Relaxed structures from a DFT study of these cases:
- an O vacancy with added H near the interface of HfO2 on Ge(001)
- an O vacancy near the interface of HfO2 on Ge(001)

They can include metastable forms and reference structures, such as a clean host or a free molecule. Learned potentials proposed many of the starting structures, and made any amorphous part.

A periodic cell (Ge88H5Hf37O85, charge -1), relaxed in r2SCAN:
215
Lattice="11.3521 0 0 0 11.3521 0 -0.0988 -0.4446 27.7928" pbc="T T T"
Ge 11.078 8.841 0.406
Ge 0.401 2.489 0.488
Ge 8.187 5.539 0.516
Ge 5.882 7.972 0.494
Ge 2.706 0.07 0.594
Ge 8.749 0.029 0.652
Ge 5.147 3.26 0.653
Ge 3.334 5.033 0.679
Ge 9.851 7.057 1.651
Ge 7.096 9.823 1.704
Ge 4.239 1.4 1.934
Ge 1.316 9.925 1.941
Ge 10.106 1.43 2.047
Ge 1.5 4.113 1.968
Ge 6.964 4.122 2.041
Ge 4.237 6.92 1.96
Ge 11.314 5.638 3.153
Ge 8.508 8.442 3.228
Ge 5.69 11.244 3.205
Ge 2.787 8.438 3.258
Ge 8.523 2.773 3.357
Ge 2.82 2.697 3.458
Ge 5.666 5.615 3.473
Ge 0.022 11.283 3.491
Ge 7.102 1.28 4.7
Ge 9.938 4.256 4.71
Ge 1.378 6.997 4.669
Ge 4.249 9.864 4.678
Ge 4.237 4.158 4.827
Ge 7.115 7.075 4.758
Ge 9.887 9.82 4.758
Ge 1.435 1.335 4.887
Ge -0.014 8.4 6.134
Ge 5.658 8.462 6.143
Ge 2.878 -0.099 6.204
Ge 8.488 -0.095 6.167
Ge 5.703 2.718 6.156
Ge -0.012 2.812 6.176
Ge 2.786 5.606 6.155
Ge 8.527 5.653 6.162
Ge 7.11 4.187 7.549
Ge 4.294 1.334 7.617
Ge 9.919 1.356 7.559
Ge 1.403 4.21 7.623
Ge 4.217 7.036 7.556
Ge 9.944 7.022 7.619
Ge 1.41 9.825 7.553
Ge 7.077 9.852 7.589
Ge 5.639 5.589 8.947
Ge -0.01 -0.096 8.956
Ge 5.681 -0.111 9.026
Ge 2.863 2.786 9.005
Ge 8.556 2.811 8.98
Ge 2.801 8.438 9.002
Ge 8.532 8.474 9.011
Ge -0.021 5.599 9.058
Ge 1.41 1.329 10.346
Ge 7.156 1.343 10.324
Ge 7.072 7.023 10.33
Ge 1.376 7.055 10.45
Ge 4.215 9.842 10.433
Ge 4.253 4.219 10.461
Ge 9.947 4.175 10.51
Ge 9.96 9.879 10.481
Ge 5.762 2.713 11.73
Ge 2.785 -0.048 11.813
Ge 8.585 0.051 11.837
Ge 8.461 5.674 11.809
Ge 5.661 8.392 11.777
Ge 0.08 2.691 11.866
Ge 2.781 5.676 11.87
Ge -0.007 8.443 11.964
Ge 7.068 9.955 13.048
Ge 4.215 1.435 13.145
Ge 7.151 4.125 13.177
Ge 1.417 4.185 13.302
Ge 4.34 6.97 13.308
Ge 10.019 1.339 13.408
Ge 9.862 7.011 13.363
Ge 1.441 9.912 13.354
Ge 5.503 -0.155 14.421
Ge 5.235 4.973 14.393
Ge 3.377 3.272 14.545
Ge 10.822 5.073 14.496
Ge 8.122 8.368 14.516
Ge 9.055 3.3 14.557
Ge 3.199 8.724 14.604
O 6.702 7.309 14.663
Ge 0.165 0.023 14.911
O 4.364 10.028 15.224
H 1.181 1.123 15.38
H 6.307 0.48 15.577
H 11.222 5.319 15.939
O 5.814 5.141 16.077
O 3.314 2.73 16.221
O 2.604 8.421 16.214
O 8.046 8.828 16.247
O 8.663 3.008 16.276
O 3.02 5.56 16.408
O 10.79 10.716 16.361
O 8.433 5.91 16.642
Hf 6.57 7.085 16.7
O 0.022 7.887 17.013
O 4.969 8.043 17.201
O 4.336 0.509 17.378
Hf 7.451 4.164 17.439
Hf 1.838 6.882 17.425
O 8.092 0.47 17.487
O 5.728 2.979 17.505
Hf 4.006 9.772 17.53
O 2.058 10.677 17.459
Hf 3.983 4.366 17.669
Hf 2.473 1.312 17.811
O 0.259 5.625 17.912
Hf 6.221 1.075 17.972
Hf 0.241 9.698 18.02
Hf 9.811 6.7 18.15
Hf 8.169 9.778 18.127
O 2.198 3.323 18.241
O 6.105 10.257 18.211
O 5.786 5.558 18.4
Hf 9.721 1.519 18.503
O 7.59 7.679 18.459
O 0.493 1.187 18.567
O 9.857 8.587 18.831
O 8.314 5.229 18.929
O 2.797 5.687 18.939
O 1.893 8.332 18.864
O 9.847 10.871 18.879
O 8.011 2.681 18.955
O 10.443 3.446 18.965
Hf 0.859 4.291 19.331
O 3.931 9.89 19.554
O 2.895 1.116 19.795
O 5.758 0.964 19.873
O 4.258 3.749 19.916
Hf 6.765 6.447 19.869
O 0.627 10.21 20.037
O 7.732 10.149 20.132
O 10.242 6.095 20.151
Hf 9.044 4.014 20.437
O 5.938 8.157 20.493
Hf 5.728 10.231 20.543
O 10.065 1.365 20.609
Hf 0.957 0.845 20.677
Hf 2.417 9.104 20.736
Hf 4.46 2.077 20.947
O 1.233 2.861 20.854
Hf 3.398 5.43 20.887
O 1.237 5.445 21.048
Hf 9.541 10.383 20.963
O 7.838 5.449 21.29
O 3.332 7.358 21.346
O 5.36 5.784 21.486
O 10.437 3.922 21.905
Hf 10.96 6.732 21.924
O 9.527 8.558 21.898
O 8.044 3.015 22.026
O 4.177 9.558 22.024
O 2.012 10.844 21.995
O 0.88 8.313 22.117
O 5.429 0.33 22.226
O 10.905 -0.145 22.349
O 8.359 0.144 22.356
Hf 5.167 7.762 22.391
O 3.223 1.754 22.504
O 5.34 3.167 22.549
Hf 0.999 3.886 22.643
O 3.029 4.403 22.582
Hf 9.653 1.845 22.732
Hf 6.787 4.52 22.736
O 6.751 9.211 22.725
Hf 3.646 -0.125 23.297
O 9.514 6.422 23.345
O 0.335 2.046 23.401
O 6.761 6.695 23.376
Hf 0.602 9.864 23.439
O 0.611 5.719 23.536
Hf 8.375 8.193 23.643
Hf 6.802 -0.199 23.734
Hf 3.848 3.215 24.02
O 4.594 7.486 24.321
O 2.438 9.858 24.294
O 9.523 3.399 24.412
O 10.329 9.049 24.427
O 9.298 0.968 24.608
O 5.002 10.421 24.619
O 1.846 3.686 24.691
O 7.354 4.553 24.706
O 6.723 1.606 24.751
O 3.1 1.395 24.941
O 4.828 4.727 24.898
O 7.973 9.88 24.892
O 0.296 -0.159 25.131
Hf 9.354 5.379 25.062
Hf 1.123 1.71 25.247
Hf 6.063 6.298 25.295
Hf 1.429 5.729 25.451
O 8.123 6.999 25.468
Hf 8.26 2.419 25.638
Hf 3.673 8.866 25.555
Hf 9.72 10.62 25.582
O 2.175 7.523 25.684
O 10.976 5.742 26.168
O 5.229 7.816 26.65
O 11.16 2.458 26.652
O 8.612 4.118 26.936
O 2.54 4.964 26.947
H 0.297 8.059 26.877
O 8.507 0.594 26.981
H 5.526 2.425 27.034
O 3.375 9.957 27.226
O 1.564 0.893 27.581
O 6.698 6.064 27.607
O 9.858 9.781 27.578

A periodic cell (Ge88H5Hf37O85, charge -1), relaxed in r2SCAN:
215
Lattice="11.3521 0 0 0 11.3521 0 -0.0988 -0.4446 27.7928" pbc="T T T"
Ge 11.068 8.765 0.436
Ge 0.344 2.443 0.474
Ge 8.132 5.496 0.536
Ge 5.845 7.936 0.506
Ge 2.655 0.045 0.599
Ge 5.097 3.213 0.655
Ge 3.284 4.979 0.674
Ge 8.756 11.297 0.674
Ge 9.805 7.006 1.669
Ge 7.064 9.775 1.712
Ge 4.189 1.361 1.943
Ge 4.185 6.877 1.946
Ge 1.445 4.067 1.961
Ge 6.911 4.07 2.046
Ge 1.288 9.881 1.953
Ge 10.071 1.386 2.061
Ge 11.267 5.587 3.158
Ge 8.466 8.397 3.24
Ge 5.646 11.203 3.202
Ge 2.75 8.392 3.263
Ge 8.475 2.724 3.358
Ge 2.759 2.65 3.46
Ge 5.615 5.577 3.464
Ge 11.334 11.233 3.498
Ge 7.052 1.237 4.7
Ge 9.887 4.208 4.71
Ge 1.331 6.953 4.666
Ge 4.208 9.822 4.676
Ge 4.186 4.117 4.811
Ge 7.064 7.035 4.758
Ge 9.842 9.778 4.769
Ge 1.382 1.285 4.896
Ge 5.647 2.678 6.144
Ge 2.745 5.563 6.14
Ge 5.617 8.432 6.144
Ge 11.295 8.354 6.137
Ge 11.28 2.761 6.176
Ge 8.475 5.609 6.156
Ge 2.826 11.2 6.204
Ge 8.434 11.217 6.169
Ge 7.056 4.144 7.537
Ge 4.173 6.999 7.536
Ge 4.232 1.296 7.601
Ge 9.857 1.31 7.568
Ge 1.361 4.16 7.592
Ge 9.889 6.981 7.614
Ge 1.364 9.771 7.564
Ge 7.02 9.831 7.604
Ge 5.594 5.561 8.925
Ge 5.603 -0.125 9.033
Ge 11.287 -0.144 8.953
Ge 2.799 2.737 8.993
Ge 8.479 2.768 8.983
Ge 11.298 5.543 9.018
Ge 2.771 8.38 9.003
Ge 8.482 8.444 9.006
Ge 1.358 1.275 10.342
Ge 7.022 6.987 10.315
Ge 7.045 1.344 10.351
Ge 4.189 4.2 10.424
Ge 1.332 6.983 10.423
Ge 4.163 9.801 10.443
Ge 9.928 4.117 10.465
Ge 9.901 9.848 10.479
Ge 8.484 5.654 11.731
Ge 2.698 -0.119 11.827
Ge 8.466 0.014 11.807
Ge 5.647 2.756 11.767
Ge 5.612 8.349 11.783
Ge -0.001 2.605 11.861
Ge 2.704 5.57 11.864
Ge -0.026 8.377 11.911
Ge 4.161 1.371 13.122
Ge 7.197 4.111 13.093
Ge 7.074 9.828 13.088
Ge 4.149 6.983 13.245
Ge 1.331 4.112 13.292
Ge 9.823 6.993 13.331
Ge 9.918 1.244 13.413
Ge 1.275 9.886 13.4
Ge 5.925 5.741 14.3
Ge 5.533 -0.17 14.372
Ge 9.041 3.267 14.52
Ge 10.772 5.061 14.472
Ge 2.626 2.505 14.646
O 6.81 7.262 14.63
Ge 3.127 8.791 14.6
Ge 8.755 8.873 14.572
Ge 10.619 10.597 14.802
H 1.552 1.418 14.978
O 4.326 10.084 15.179
H 6.292 0.505 15.535
H 11.199 5.288 15.91
O 5.914 5.222 16.015
O 3.423 2.738 16.19
O 8.596 3.047 16.218
O 2.689 8.457 16.247
O 3.061 5.597 16.302
O 8.116 8.879 16.258
O 10.771 10.821 16.549
O 8.533 5.966 16.651
Hf 6.734 7.199 16.697
O 0.104 7.927 16.941
O 5.104 8.13 17.142
O 4.427 0.596 17.439
Hf 7.486 4.232 17.433
Hf 1.908 6.883 17.377
O 2.156 10.741 17.402
O 8.217 0.505 17.518
O 5.781 3.037 17.475
Hf 4.043 4.406 17.517
Hf 4.133 9.847 17.473
Hf 2.562 1.331 17.901
O 0.323 5.658 17.853
Hf 6.334 1.166 18.016
Hf 0.41 9.699 18.019
Hf 9.892 6.776 18.116
O 2.265 3.354 18.183
Hf 8.276 9.868 18.178
O 6.184 10.338 18.152
O 5.87 5.62 18.36
O 7.707 7.745 18.491
O 0.528 1.238 18.636
Hf 9.777 1.56 18.586
O 9.964 8.722 18.731
O 8.022 2.699 18.929
O 10.479 3.533 18.897
O 8.373 5.254 18.938
O 2.906 5.694 18.854
O 1.924 8.293 18.856
Hf 0.925 4.317 19.266
O 9.819 11.012 19.256
O 3.962 9.886 19.5
O 5.808 0.99 19.907
O 2.938 1.143 19.87
O 4.331 3.746 19.921
Hf 6.837 6.488 19.86
O 0.887 10.291 19.931
O 10.31 6.249 20.064
O 7.66 10.107 20.146
Hf 9.141 4.058 20.438
O 5.953 8.178 20.498
Hf 5.684 10.26 20.537
Hf 0.923 0.881 20.716
O 10.076 1.769 20.722
Hf 2.447 9.11 20.71
O 1.248 2.913 20.822
Hf 3.457 5.437 20.824
Hf 4.505 2.108 20.985
O 1.335 5.477 20.961
Hf 9.358 10.3 21.144
O 7.916 5.512 21.291
O 3.376 7.358 21.33
O 5.418 5.795 21.465
O 10.518 4.372 21.9
Hf 10.935 6.665 21.922
O 9.446 8.461 21.926
O 8.112 3.099 22.039
O 0.846 8.329 22.034
O 4.183 9.583 22.002
O 1.999 10.874 22.039
O 10.891 -0.166 22.222
O 5.426 0.336 22.276
O 8.317 0.179 22.417
Hf 5.174 7.767 22.38
O 3.237 1.778 22.522
O 5.384 3.182 22.616
Hf 1.046 3.96 22.582
O 3.084 4.424 22.552
Hf 6.822 4.572 22.713
Hf 9.589 1.845 22.76
O 6.765 9.21 22.785
Hf 3.624 -0.109 23.312
O 0.295 2.093 23.296
O 9.546 6.413 23.449
O 6.75 6.71 23.392
Hf 0.628 9.844 23.376
O 0.768 5.819 23.504
Hf 8.358 8.145 23.727
Hf 6.739 -0.253 23.824
Hf 3.832 3.24 24.026
O 2.449 9.772 24.249
O 4.573 7.486 24.314
O 9.475 3.371 24.423
O 10.349 9.039 24.395
O 9.413 0.921 24.646
O 1.808 3.686 24.637
O 7.291 4.607 24.689
O 4.975 10.437 24.662
O 6.822 1.547 24.84
O 3.032 1.389 24.934
O 8.004 9.873 24.941
O 4.739 4.737 24.994
O 0.349 -0.182 25.064
Hf 9.285 5.346 25.115
Hf 1.054 1.728 25.168
Hf 6.013 6.279 25.305
Hf 1.422 5.715 25.442
O 8.091 6.998 25.526
Hf 3.638 8.83 25.579
Hf 9.787 10.561 25.598
Hf 8.368 2.303 25.735
O 2.177 7.493 25.797
O 10.964 5.685 26.137
O 11.068 2.375 26.629
O 5.212 7.808 26.662
O 2.468 4.844 26.94
H 0.288 7.969 26.912
O 8.552 0.528 27.011
H 5.476 2.368 27.042
O 8.573 4.078 26.953
O 3.338 9.96 27.22
O 1.501 0.852 27.588
O 6.649 6.021 27.621
O 9.874 9.716 27.595

A periodic cell (Ge88H5Hf37O85, charge +1), relaxed in r2SCAN:
215
Lattice="11.3521 0 0 0 11.3521 0 -0.0988 -0.4446 27.7928" pbc="T T T"
Ge 0.233 2.438 0.494
Ge 5.764 7.946 0.544
Ge 11.03 8.724 0.456
Ge 2.57 0.079 0.6
Ge 5.018 3.21 0.629
Ge 3.209 4.985 0.64
Ge 8.047 5.522 0.578
Ge 8.724 11.24 0.718
Ge 9.741 6.998 1.691
Ge 7.001 9.757 1.729
Ge 4.122 1.364 1.933
Ge 1.368 4.068 1.931
Ge 1.241 9.871 1.944
Ge 6.83 4.048 2.035
Ge 4.11 6.854 1.952
Ge 10.011 1.354 2.093
Ge 11.199 5.565 3.151
Ge 8.397 8.376 3.248
Ge 5.574 11.19 3.185
Ge 8.4 2.704 3.348
Ge 2.689 8.376 3.255
Ge 2.678 2.64 3.431
Ge 5.544 5.549 3.459
Ge 11.291 11.203 3.502
Ge 1.269 6.927 4.643
Ge 6.983 1.209 4.678
Ge 9.827 4.176 4.694
Ge 9.79 9.749 4.743
Ge 4.158 9.792 4.66
Ge 4.108 4.084 4.78
Ge 7.005 6.996 4.751
Ge 1.334 1.26 4.889
Ge 5.565 2.641 6.101
Ge 2.68 5.527 6.105
Ge 8.417 5.566 6.142
Ge 11.227 8.317 6.1
Ge 5.56 8.394 6.128
Ge 8.382 11.181 6.122
Ge 11.216 2.726 6.158
Ge 2.781 11.162 6.185
Ge 9.785 1.264 7.53
Ge 6.97 4.094 7.486
Ge 4.117 6.938 7.498
Ge 1.308 9.714 7.513
Ge 4.192 1.252 7.578
Ge 1.309 4.124 7.56
Ge 9.844 6.943 7.581
Ge 6.997 9.786 7.557
Ge 2.749 2.696 8.947
Ge 8.366 2.702 8.919
Ge 5.539 5.506 8.895
Ge 2.696 8.295 8.943
Ge 11.236 11.156 8.882
Ge 11.251 5.512 8.979
Ge 8.432 8.388 8.973
Ge 5.603 11.183 8.976
Ge 1.298 1.222 10.259
Ge 9.807 4.084 10.331
Ge 6.975 6.926 10.286
Ge 4.149 9.715 10.287
Ge 6.994 1.288 10.368
Ge 4.149 4.133 10.393
Ge 1.304 6.9 10.424
Ge 9.879 9.786 10.417
Ge 2.744 11.159 11.623
Ge 11.198 2.579 11.667
Ge 8.424 5.578 11.702
Ge 5.528 8.278 11.706
Ge 8.478 -0.062 11.769
Ge 5.569 2.695 11.783
Ge 2.674 5.46 11.867
Ge 11.297 8.336 11.869
Ge 6.97 9.827 12.958
Ge 4.041 1.264 13.089
Ge 7.16 4.026 13.107
Ge 1.192 3.951 13.154
Ge 4.119 6.903 13.243
Ge 1.426 9.804 13.181
Ge 9.904 1.237 13.317
Ge 9.867 6.887 13.266
Ge 5.479 -0.208 14.322
Ge 2.027 1.954 14.325
Ge 5.855 5.614 14.34
Ge 8.198 8.323 14.401
Ge 9.021 3.202 14.517
Ge 10.767 4.963 14.467
Ge 0.309 0.063 14.619
Ge 3.134 8.72 14.592
O 6.82 7.151 14.679
O 4.379 9.972 15.181
H 6.278 0.522 15.413
H 11.255 5.207 15.887
O 2.396 2.377 16.046
O 5.929 5.256 16.088
O 8.079 8.793 16.127
O 8.615 2.994 16.221
H 2.459 3.347 16.184
O 2.623 8.356 16.216
O 11.268 10.753 16.195
O 3.133 5.246 16.365
O 8.63 5.941 16.707
Hf 6.778 7.127 16.832
O 0.265 7.649 16.905
O 5.125 8.052 17.178
O 2.401 10.727 17.3
O 4.532 0.755 17.445
O 5.914 3.061 17.439
Hf 2.098 6.67 17.407
Hf 7.696 4.23 17.526
Hf 4.334 9.873 17.459
O 8.468 0.482 17.647
Hf 4.403 4.518 17.748
Hf 0.738 9.511 17.707
O 6.315 10.431 17.68
Hf 6.465 1.188 18.048
Hf 2.665 1.251 18.029
O 0.548 5.503 18.045
Hf 8.31 9.819 17.993
Hf 10.103 6.821 18.116
O 2.707 3.337 18.235
O 10.118 8.981 18.282
O 6.158 5.645 18.408
O 7.827 7.789 18.519
O 0.596 1.557 18.62
Hf 9.808 1.589 18.767
O 3.454 5.954 18.826
O 2.072 8.225 18.8
O 10.381 3.569 18.887
O 7.994 2.687 18.974
O 8.56 5.31 19.062
Hf 0.988 3.837 19.187
O 4.185 9.886 19.5
O 1.163 10.353 19.621
O 10.164 -0.131 19.747
O 5.878 0.927 19.912
O 7.7 10.21 19.945
O 3.058 1.137 19.964
O 4.558 3.784 19.977
Hf 7.019 6.566 19.988
O 10.455 6.819 20.044
Hf 9.139 4.037 20.56
O 6.068 8.225 20.574
Hf 2.509 9.13 20.64
Hf 0.73 0.682 20.707
O 1.525 5.146 20.665
Hf 5.771 10.3 20.747
Hf 3.531 5.446 20.796
O 9.965 2.021 20.867
O 1.164 2.685 20.918
Hf 4.574 2.096 21.035
Hf 9.16 10.377 21.301
O 8.031 5.601 21.421
O 3.376 7.362 21.36
O 5.5 5.858 21.483
O 10.594 4.63 21.779
Hf 10.839 6.818 21.975
O 0.846 8.416 21.978
O 9.375 8.517 22.009
O 4.154 9.622 22.021
O 1.935 10.896 22.01
O 8.076 3.198 22.151
O 10.811 -0.145 22.282
O 5.404 0.403 22.337
Hf 5.139 7.802 22.402
O 8.189 0.322 22.467
Hf 1.081 3.992 22.506
O 3.27 1.831 22.562
O 3.108 4.45 22.552
O 5.401 3.225 22.694
O 6.768 9.386 22.717
Hf 6.792 4.658 22.781
Hf 9.523 1.922 22.895
Hf 3.566 -0.048 23.335
O 0.193 2.212 23.378
O 0.843 5.908 23.372
O 6.727 6.841 23.44
Hf 0.608 9.862 23.388
O 9.526 6.481 23.551
Hf 8.311 8.187 23.812
Hf 6.693 -0.157 23.962
Hf 3.813 3.287 24.056
O 4.548 7.568 24.328
O 2.415 9.829 24.252
O 10.341 9.06 24.431
O 9.382 3.408 24.493
O 1.784 3.738 24.602
O 9.364 0.916 24.699
O 7.222 4.735 24.731
O 4.93 10.512 24.689
O 2.967 1.422 24.95
O 6.819 1.609 24.993
O 4.679 4.832 25.005
O 7.973 9.916 24.975
O 0.32 -0.131 25.064
Hf 0.998 1.791 25.198
Hf 9.217 5.396 25.199
Hf 1.42 5.759 25.364
Hf 5.955 6.349 25.358
O 8.056 7.071 25.607
Hf 3.579 8.875 25.605
Hf 9.796 10.568 25.647
O 2.124 7.549 25.771
Hf 8.417 2.293 25.882
O 10.974 5.686 26.072
O 10.911 2.35 26.647
O 5.132 7.854 26.704
O 2.419 4.895 26.903
H 0.232 7.91 26.93
H 5.402 2.356 27.021
O 8.532 4.123 26.993
O 8.541 0.491 27.068
O 3.261 10.017 27.212
O 1.413 0.888 27.583
O 6.572 6.042 27.635
O 9.846 9.683 27.618

A periodic cell (Ge88H5Hf37O85, net moment 1 μB), relaxed in r2SCAN:
215
Lattice="11.3521 0 0 0 11.3521 0 -0.0988 -0.4446 27.7928" pbc="T T T"
Ge 11.08 8.81 0.42
Ge 0.368 2.482 0.478
Ge 8.17 5.53 0.523
Ge 5.874 7.964 0.503
Ge 2.682 0.078 0.59
Ge 5.128 3.248 0.65
Ge 8.759 -0.009 0.669
Ge 3.316 5.016 0.676
Ge 9.835 7.042 1.659
Ge 7.084 9.809 1.71
Ge 4.218 1.394 1.933
Ge 4.218 6.909 1.949
Ge 1.308 9.918 1.938
Ge 1.475 4.103 1.96
Ge 6.945 4.109 2.035
Ge 10.093 1.419 2.052
Ge 11.296 5.624 3.151
Ge 2.776 8.431 3.249
Ge 8.492 8.428 3.231
Ge 5.671 11.235 3.197
Ge 8.504 2.762 3.351
Ge 2.791 2.683 3.451
Ge 5.651 5.609 3.46
Ge 0.011 11.269 3.486
Ge 7.083 1.271 4.69
Ge 9.919 4.244 4.703
Ge 1.363 6.989 4.656
Ge 9.873 9.812 4.75
Ge 4.234 9.854 4.67
Ge 4.22 4.148 4.801
Ge 7.096 7.066 4.757
Ge 1.412 1.32 4.887
Ge 5.678 2.71 6.134
Ge 2.778 5.596 6.127
Ge 11.322 8.392 6.12
Ge 5.644 8.463 6.138
Ge 11.312 2.798 6.17
Ge 8.508 5.639 6.154
Ge 2.858 11.235 6.195
Ge 8.473 11.25 6.151
Ge 7.086 4.17 7.533
Ge 4.199 7.027 7.533
Ge 1.39 9.806 7.548
Ge 4.271 1.325 7.593
Ge 9.889 1.344 7.559
Ge 1.399 4.198 7.584
Ge 9.927 7.017 7.6
Ge 7.063 9.862 7.581
Ge -0.029 -0.106 8.942
Ge 5.624 5.586 8.921
Ge 5.664 -0.093 9.01
Ge 2.835 2.768 8.976
Ge 8.507 2.789 8.978
Ge -0.011 5.592 9.006
Ge 2.784 8.409 8.988
Ge 8.516 8.475 8.989
Ge 1.394 1.314 10.332
Ge 7.056 7.021 10.301
Ge 7.093 1.358 10.369
Ge 4.224 4.215 10.417
Ge 9.966 4.158 10.43
Ge 1.357 7.027 10.444
Ge 4.201 9.837 10.385
Ge 9.937 9.877 10.464
Ge 8.524 5.682 11.708
Ge 5.62 8.382 11.741
Ge 2.778 -0.077 11.776
Ge 8.544 0.03 11.828
Ge 0.03 2.662 11.83
Ge 5.68 2.766 11.768
Ge 2.737 5.588 11.849
Ge -0.008 8.448 11.933
Ge 7.042 9.915 13.043
Ge 4.179 1.4 13.147
Ge 7.263 4.109 13.069
Ge 4.187 6.989 13.222
Ge 1.35 4.15 13.288
Ge 9.888 6.997 13.322
Ge 1.411 9.921 13.338
Ge 9.991 1.307 13.396
Ge 5.901 5.648 14.278
Ge 5.514 -0.155 14.412
Ge 9.078 3.286 14.53
Ge 10.804 5.076 14.492
Ge 8.196 8.38 14.521
Ge 3.165 8.764 14.595
Ge 2.624 2.532 14.657
O 6.774 7.229 14.682
Ge 0.124 0 14.948
H 1.419 1.352 15.034
O 4.359 10.044 15.21
H 6.314 0.484 15.565
H 11.234 5.325 15.925
O 5.892 5.19 15.994
O 3.382 2.716 16.221
O 8.616 3.031 16.222
O 2.627 8.443 16.213
O 7.99 8.82 16.238
O 3.039 5.578 16.357
O 10.771 10.725 16.422
O 8.489 5.946 16.653
Hf 6.594 7.119 16.832
O 0.075 7.883 16.988
O 4.98 8.079 17.175
O 4.369 0.549 17.424
Hf 7.472 4.178 17.435
Hf 1.875 6.885 17.404
O 2.081 10.716 17.422
O 8.154 0.479 17.525
O 5.753 3.016 17.488
Hf 4.034 9.819 17.515
Hf 3.98 4.37 17.582
Hf 2.509 1.312 17.926
O 0.296 5.614 17.876
Hf 6.271 1.114 18.003
Hf 9.863 6.686 18.125
Hf 0.292 9.681 18.052
O 2.215 3.334 18.215
Hf 8.205 9.809 18.156
O 6.132 10.29 18.173
O 5.829 5.616 18.348
O 7.596 7.715 18.516
O 0.505 1.203 18.617
Hf 9.756 1.513 18.58
O 9.88 8.598 18.73
O 8.016 2.689 18.94
O 8.32 5.244 18.939
O 2.839 5.679 18.905
O 1.915 8.326 18.855
O 10.45 3.468 18.958
O 9.864 10.876 19.029
Hf 0.877 4.297 19.321
O 3.947 9.895 19.539
O 5.779 0.975 19.895
O 2.919 1.114 19.873
O 4.296 3.743 19.924
Hf 6.78 6.452 19.907
O 0.775 10.249 19.999
O 10.281 6.113 20.123
O 7.698 10.151 20.136
Hf 9.073 4.044 20.442
O 5.944 8.165 20.51
Hf 5.708 10.246 20.56
O 10.063 1.458 20.678
Hf 2.44 9.111 20.736
Hf 0.944 0.846 20.759
O 1.239 2.874 20.841
Hf 3.42 5.425 20.865
Hf 4.493 2.095 20.992
O 1.273 5.451 21.024
Hf 9.446 10.41 21.073
O 7.882 5.489 21.311
O 3.354 7.353 21.339
O 5.385 5.781 21.479
O 10.458 4.042 21.922
Hf 10.968 6.704 21.929
O 9.492 8.562 21.907
O 8.058 3.054 22.019
O 4.18 9.571 22.024
O 2.015 10.846 22.039
O 0.87 8.308 22.082
O 10.921 -0.177 22.33
O 5.422 0.342 22.257
O 8.337 0.192 22.4
Hf 5.162 7.77 22.401
O 3.221 1.772 22.525
O 5.361 3.172 22.604
Hf 1.025 3.903 22.627
O 3.056 4.414 22.578
Hf 6.803 4.544 22.742
O 6.75 9.227 22.747
Hf 9.631 1.892 22.772
Hf 3.636 -0.111 23.325
O 0.335 2.048 23.354
O 9.533 6.428 23.376
O 6.755 6.716 23.38
Hf 0.619 9.833 23.437
O 0.671 5.75 23.52
Hf 8.368 8.183 23.669
Hf 6.768 -0.215 23.79
Hf 3.838 3.234 24.044
O 4.581 7.487 24.326
O 2.454 9.817 24.285
O 9.494 3.394 24.415
O 10.342 9.031 24.43
O 9.385 0.957 24.635
O 4.997 10.437 24.648
O 1.825 3.68 24.676
O 7.327 4.601 24.7
O 6.795 1.585 24.81
O 4.79 4.741 24.949
O 7.994 9.887 24.905
O 3.076 1.391 24.951
O 0.333 -0.185 25.118
Hf 9.321 5.38 25.084
Hf 1.096 1.705 25.229
Hf 6.046 6.3 25.305
Hf 1.424 5.722 25.453
O 8.116 7.014 25.485
Hf 3.657 8.847 25.582
Hf 9.757 10.59 25.596
Hf 8.337 2.354 25.71
O 2.171 7.511 25.736
O 10.968 5.722 26.155
O 11.096 2.416 26.636
O 5.228 7.823 26.659
O 8.603 4.113 26.938
O 2.508 4.912 26.943
H 0.295 8.022 26.891
O 8.536 0.562 26.997
H 5.505 2.409 27.033
O 3.356 9.969 27.225
O 1.539 0.9 27.572
O 6.687 6.057 27.609
O 9.868 9.753 27.589
